Computed values

Calculations on a surface Ir atom (bonded to 9 Ir, and to C of the adsorbate; 1.1 Å below the adsorbate-free surface's top heavy atom) beside intact adsorbed dicobalt hexacarbonyl tert-butylacetylene on (111) surface of iridium with 25% of its fcc hollows occupied by oxygen in a 2×2 superstructure (coverage = 0.98/nm2) with r2SCAN ΔSCF on r2SCAN+rVV10 geometries (remark: its lab check passed, but had no case like this; at best metastable, as a reacted form is lower) yield a BE(Ir 4f7/2) relative to the Fermi edge with single-line experimental calibration of 60.56 eV, an Ir 4f7/2 chemical shift referenced to the substrate's own Ir 4f7/2 line of -0.25 eV, an Ir 4f7/2 initial-state shift vs. the substrate line of -0.40 eV and a final-state relaxation term in BE(Ir 4f7/2) − BE(substrate Ir 4f7/2) of 0.15 eV.